Computed values

formula; space group; case; theory; remark; result
hexagonal La2O3; -; N_O–Zr_La complex, charge 0, at a 4-fold site of O, C3v symmetry, local vibrational mode: the highest of 2, mainly a stretch of Zr-N; RPBE at r2SCAN's lattice; its lab check passed, but had no case like this; harmonic vibrational frequency 714 1/cm
Ti5Si3; P63/mcm; Os migration by the interstitial mechanism; r²SCAN; -; "μ(Os) in the lowest-energy state 0 μB; relaxation volume Ω_rel of the lowest-energy state 17.0 Å^3; d_min(Os-Ti) in the lowest-energy configuration 2.26 Å; d_min(Os-Si) in the lowest-energy configuration 2.91 Å"
H at the Σ3(111)[1-10] coherent twin boundary in fcc Ir; -; interstitially segregated, 3.12 solute atoms per square nanometre; PBEsol + Landauer transport; "the same calculation in r2SCAN missed its lab check on pure metals' clean boundaries; the solute hardly binds there; the solute's site lies off the boundary plane; may not be converged"; "additional specific resistance due to the solute 0.011 fΩ m²; AR 0.107 fΩ m²; mean electron reflectance 17.1 %; Landauer–Büttiker conductance per unit area 1.588 ×10¹⁵ S/m²"
amorphous In-Zn oxide (In:Zn = 1:5); -; "O atom (bonded to 1 In and 2 Zn; 2.54 Å from the defect) at interstitial H (charge -1; as H on metal; nearest metals In at 1.8 Å, Zn at 1.8 Å, Zn at 2.8 Å, Zn at 2.9 Å and Zn at 3.0 Å)"; LAK on r2SCAN geometries; "such values missed their lab check; a learned potential made the glass; usually not the lowest form at this charge"; ¹⁷O quadrupolar coupling constant C_Q 2.76 MHz
bare monoclinic HfO2(-111); -; band of the symmetric N-C stretch of CH3 bonded to N (one mode per cell) at the reacting site after the step SiMe3(NMe2) → SiMe3* + NMe2*, 1.3 nm² cell; rev-vdW-DF2; the product may have lower forms; average length of the stretching bonds 1.482 Å
gas-phase ion-pair formation e⁻ + GaMe2(iPr-amd) → GaMe2⁺ + iPr-amd⁻ + e⁻; -; iPr-amd: N,N'-diisopropylacetamidinato; B2GP-PLYP-D3(BJ)//ωB97X-D3(BJ); not checked against measurements; thermodynamic threshold (T = 0 K) 8.38 eV
V interstitial in a-TiN; -; initial guess: largest voids, structure relaxed, mean across sites; RPBE on r2SCAN geometries; "not checked against measurements; a learned potential made the glass; an estimate, as the glass settled further at some sites"; E_sol (ref. bulk V) -0.05 eV
a-GaZnO (Ga:Zn = 1:5); -; "Zn atom (with a share of the trapped electrons; neighbours O at 1.94 and 2.19 Å; nearest metal Zn at 2.51 Å; 3.98 Å from the defect) at interstitial H (charge -1; as a hydroxyl; nearest metals Zn at 2.3 Å, Zn at 2.5 Å, Zn at 2.8 Å, Zn at 3.0 Å and Zn at 3.4 Å)"; r²SCAN; "such values missed their lab check; a learned potential made the glass; metals trap two of the electrons, and in HSE06 such forms are almost never as stable as charge +1; includes a lasting rearrangement of the glass"; "⁶⁷Zn quadrupolar coupling constant C_Q 35.3 MHz; quadrupolar asymmetry parameter ηQ 0.83"
a-Al2O3 (7.2 OH/nm²); -; O atom (bonded to C and Hf, and to Al of the surface) of intact adsorbed Hf(MeCp)2Me(OMe), adsorbate coverage of 0.45 per nm²; HSE06 ΔSCF on r2SCAN+rVV10 geometries; "its lab check passed, but had no case like this; one small patch, and a learned potential made the glass; the surface is metastable, as it has a lower form; a bond of the surface opens"; "O 1s BE (vs. E_vac of the adsorbate-free surface, one-point calibration to experiment) 536.70 eV; XPS chemical shift of O 1s from the substrate component 0.71 eV"
Pd at the coincidence interface of Mo(110) with β-Si3N4(0001); -; one solute atom per 1.05 nm², matched at 15:2 surface cells, rotated by 19.5°, Si3N4 strained by 3.6% and 1.5%; PBEsol; "the same calculation in r2SCAN missed its lab check; an idealized interface, with no sites tried inside the Si3N4; the fracture surfaces are metastable; the parted face has a broken bond, near which the guest sits; includes a transfer of charge that parted faces wouldn't have"; solute-induced change in the work of separation per solute atom in the Rice-Wang model, solute on the Si3N4 side after fracture (negative = embrittling) 0.33 eV
the reaction (Cp)* → cyclo[CCHCHCHCH]* + H* on Al-terminated Ni2Al3(10-11); -; -; RPBE//rev-vdW-DF2; not checked against measurements; reaction energy E_rxn, non-interacting separate adsorbates -0.03 eV
AlN; -; Ca_Al–Y_Al complex, charge +1, spin 1, about Cs symmetry, nucleus: Ca with 5 N at 2.19 to 2.69 Å, part of the defect, 2.21 Å from the atom with the most spin; r2SCAN on HSE06 geometries; -; spin-up minus spin-down electron count in the atom's Voronoi cell 0.097 electrons
amorphous indium gallium zinc oxide with an atomic ratio of In:Ga:Zn = 1:3:6; -; O atom (bonded to 1 In and 2 Ga at 1.83 to 2.25 Å), defect-free quenched configuration #5; r²SCAN; "such values missed their lab check; a learned potential made the glass"; "¹⁷O quadrupolar coupling constant C_Q 4.83 MHz; quadrupolar asymmetry parameter ηQ 0.44"
adsorbate-free ZrN(100); -; ordered monolayer of the phosphonic acid C8H19O3P (R-PO(OH)2 → RPO3H* + ½ H2, R = octyl), surface density 3.82 molecules per nm², 2 in each cell; rev-vdW-DF2; "this kind of calculation missed its lab check; such tilts were far too large"; mean tilt angle θ of the tails relative to the surface normal 48.5 °
β-phase Si3N4 (0001) surface with areal densities of 6.0 NH2/nm² and 6.0 NH/nm²; -; "band of the N-H stretch of weakly hydrogen-bonded NH bonded to two Si (the higher in wavenumber of 2 such; one mode per cell) at the reacting site before the step N-HfCl3* + NH3 → N-HfCl2(NH2)* + HCl (earlier: HfCl4 binds at N-H and loses Cl as HCl), A_cell = 1.5 nm²"; r2SCAN+rVV10; -; "average length of the stretching bonds 1.014 Å; Cartesian harmonic force constant k coupling the two atoms along their bond 40.6 eV/Å²; HB length (H...N) 2.38 Å"
bilayer of GaSe-type In2SeTe (Se-In-In-Te from the bottom) in AbbA BccB stacking; -; stacking written from the bottom layer up, anion sites capitalized; rev-vdW-DF2; not checked against measurements; "potential step (top vacuum minus bottom vacuum) 485.1 mV; rigid-layer shear (C) mode frequency 13.2 1/cm; LB mode frequency (rigid-layer approximation) 21.9 1/cm"
Ge (Fd-3m) with Zn on 0.781% of the Ge sites (3.4×10²⁰ cm⁻³); -; periodic array of neutral dopants, at the undoped r2SCAN lattice, no spin-orbit coupling, conduction band edge taken at L; TASK on r2SCAN geometries; "the same calculation in HSE06 missed its lab check; the band edge that is followed isn't the host's outermost in this method"; calculated bandgap shift upon doping, measured between the host-like band edges -0.097 eV
monoclinic (P21/c) HfO2 with N on 1.56% of the anion sites and H on 1.56% of the anion sites; -; relaxed lattice, Hf32O62NH simulation cell; r2SCAN+rVV10; -; "mean static relative permittivity at constant strain 17.2; lowest principal static κ at fixed strain 14.4; median principal value of the static relative permittivity tensor, constant strain 18.0; maximum principal value of the clamped static dielectric tensor (constant strain) 19.3"
fluorinated wurtzite-phase ZnO(10-10) carrying 11.9 F/nm²; -; "surface Zn atom (bonded to 2 F and 2 O, and to F of the adsorbate; 1.3 Å below the adsorbate-free surface's top heavy atom) beside reacted XeF2 (split into FXe (on O) and F (on Zn)), adsorbate coverage of 0.75 per nm²"; HSE06 ΔSCF on r2SCAN+rVV10 geometries; "its lab check passed, but had no case like this; the surface is metastable, as it has a lower form; other products may be lower"; XPS chemical shift of Zn 2p3/2 from the substrate component 0.73 eV
shorted metal-ferroelectric-metal structure of Pca2_1 Hf0.5Zr0.5O2(001) with Nb-terminated NbN(111) as top and bottom electrodes; -; single-domain ordered-alloy slab with 8 cation planes, rock-salt-structured NbN strained to match it, abrupt contacts, P = 0 for cubic fluorite; r2SCAN+rVV10; "this method missed its lab check; an electrode reconstructed; electrons in the film probably pin an interface's barrier; includes any change in the interface's bonding"; change in electron Schottky barrier height on polarization reversal (P away from minus toward the electrode) 0.59 eV
MoSi2(001)/Pca2_1-HfO2(001)/MoSi2(001) junction in short circuit with Si termination of both electrodes; -; 8 cation planes thick, tetragonal MoSi2 strained to fit the film, abrupt single-domain model, polarization counted from cubic fluorite, polarized from bottom to top, with one O moved from the film's outermost layer into the electrode at the top interface, one per 52 Å², neutral cell; LDA on r2SCAN+rVV10 geometries; the same calculation in r2SCAN+rVV10 missed its lab check; energy to transfer that O atom into the electrode 4.01 eV
(0001)-oriented WZ GaN between two shorted SrNbO3(001) electrodes terminated by SrO planes; -; 8-cation-plane slab, perovskite SrNbO3 (cubic phase) strained in plane to fit the ferroelectric, abrupt interfaces, no domain walls; r2SCAN+rVV10; "not checked against measurements; an electrode reconstructed; carriers spilled into the film in r2SCAN+rVV10, so barriers and fields reflect a pinned band edge, not the interface"; out-of-plane polarization at the film center normalized to the bulk value 94 %
gas-phase abstraction reaction Al(CH3CH(CH3)O)(CH3)2 + H → Al(CH3CH(CH2)O)(CH3)2 + H2; -; -; ωB97X-D3(BJ); -; "Hirshfeld charge q(Al) in the first product 0.60 e; internuclear distance R(H–H) of the bond created in the second product 0.76 Å; order of the new H–H bond in the second reaction product from Mayer analysis 1.00"
amorphous In-Ga-Zn oxide (In:Ga:Zn = 3:1:2); -; "12 non-hydroxyl O atoms (those within 4 Å of the defect) at interstitial H (charge +1; as a hydroxyl; nearest metals Zn at 2.3 Å, Zn at 2.5 Å, Zn at 2.8 Å, Ga at 3.1 Å and Zn at 3.1 Å)"; r²SCAN; "not checked against measurements; a learned potential made the glass; without the cell's charged background, about 0.2 eV higher per unit of positive charge"; average initial-state O 1s core-level binding energy shift relative to the same atoms in the defect-free structure -0.04 eV
gas-phase proton-transfer reaction TaI5 + H2O2 → Ta(OOH)I4 + HI; -; -; ωB97X-D3(BJ); -; "S(products) − S(reactants) at 298 K and 1 bar -12.0 J/(mol K); ΔZPE of reaction -9.0 kJ/mol"
hydrolytic cleavage of the aluminum–phosphorus bond of the AlP model compound Al(OH)2(H2O)-PH2 by H2O in an aqueous medium; -; hydrolysis in pure water, 3 additional explicit water molecules; PBE0-D3(BJ)/SMD//B3LYP-D4; "this method missed its lab check; the metal has fewer neighbors than in many solids, so may react far more easily than its film; the metal may hold too few waters; ωB97M-V's barriers on metals are below measured ones"; "Gibbs energy of activation at 25 °C taken as the largest increase from the reactants or any preceding minimum 53.1 kJ/mol; log10 of the reaction rate per bond in 1/s from the Eyring equation for pure water at 25 °C 3.5"
surface step AlH(CH3)2(ads) → AlH(CH3)(ads) + CH3(ads) on Al/Ni-terminated NiAl(110) with a preadsorbed Cp coverage of 3.7 nm⁻²; -; lateral cell area: 1.64 nm²; harmonic transition-state theory on RPBE//rev-vdW-DF2; the barrier may be far too high, as the path may not begin at the reactant's lowest pose; log10 kb (s⁻¹ per site, unit coverages) at 300 °C 6.9
amorphous InGaZnO4 generated with a cooling rate of 3 K/ps; -; O atom (neighbours Ga at 1.81 Å (which has 4 O), Zn at 1.97 Å (4 O), Zn at 2.04 Å (5 O)), undefected host, quenched structure no. 6, broadening width 1 eV, energies corrected to reproduce the experimental peak in ZnO; r2SCAN with half a core hole; "not checked against measurements; a learned potential made the glass"; "oxygen K-edge photoabsorption cross section at peak 1 of 3 1.11 Mb; oxygen K-edge photoabsorption cross section at peak 2 of 3 0.83 Mb; O K-edge absorption cross section at the 3rd of 3 peaks 0.74 Mb"
MgZnO2, Pmc2₁ phase, with 12.5% of Zn replaced by Hf (2.6 × 10^21 cm^-3); -; non-SOC calculation, ordered alloy host at its undoped r2SCAN lattice constants, periodic neutral impurity array; TASK on r2SCAN geometries; "not checked against measurements; the host is distorted throughout the cell"; "change in VBM energy due to doping, with the host atom cores as reference -0.201 eV; fraction of spectral weight preserved at the valence band edge 62 %; atom-projected weight of Hf at the valence band edge EV 0.4 %"
2D heterojunction of monolayer ZrS2 and polar α-In2Se3-structured monolayer Al2Se3; -; 1×1/1×1 interface, polar sheet strained to commensurability, its P toward ZrS2, contact on its CN = 4 side; optB86b-vdW; "not checked against measurements; rough, as the gap is nearly or fully closed"; "valence band edge Ev relative to the vacuum above the top surface -5.446 eV; conduction band edge with respect to the vacuum level above the slab -5.488 eV"
Mo3Al; Pm-3n; Cr3Si-type structure, in shear on (011) along [100], other stresses relaxed; PBEsol; not checked against measurements; engineering shear strain at peak shear stress 31.5 %
the transition state for diffusion of Cl into the Si-terminated IrSi(011) surface; -; axes b < a < c, 1.3 Cl atoms/nm², between its most stable site up to 2.15 Å deep and that 2.15 to 4.3 Å deep; rev-vdW-DF2; "a whole plane shifted sideways, so it may depend on the slab's size; the saddle leads to a state with a displaced host atom"; "lower transverse-mode frequency of chlorine in the rigid-lattice approximation 222 1/cm; ν⊥(Cl) (higher of two modes perpendicular to the path, fixed host) 242 1/cm"